formula, space group, functional, electric field gradient Vzz at the Sb site [10²¹ V/m²], EFG asymmetry parameter η at Sb, position of the highest-frequency Sb-121 NQR line [MHz]
tetragonal LaSb2Te2Y, P4mm, r2SCAN+rVV10, -44.49, 0.01, 175.2